amorphous InGaZnO4 (cooled at 270 K/ps), In atom (neighbours O at 2.07, 2.13, 2.16, 2.21, 2.33 and 2.34 Å; nearest metal In at 3.03 Å; 5.02 Å from the defect) at an O vacancy holding one H (charge 0; as H on metal; the missing O was bonded to 1 In, 1 Ga and 2 Zn; nearest metals Ga at 1.8 Å, Zn at 1.9 Å, Zn at 2.2 Å, In at 2.4 Å and Zn at 3.4 Å) by HSE06 on r²SCAN geometries (remark: not checked against measurements; a learned potential made the glass; it may ionize in a larger cell; this method's Ga and In couplings were 30 to 70% too small in two measured radicals; the isotropic part lacks core polarization; this form is never the stable one in HSE06) → isotropic hyperfine interaction with the indium-115 nucleus 70.0 MHz, principal value of A(¹¹⁵In) with the smallest magnitude 69.1 MHz, intermediate-magnitude principal value of the ¹¹⁵In hyperfine tensor 69.3 MHz, principal value of A(¹¹⁵In) with the largest magnitude 71.6 MHz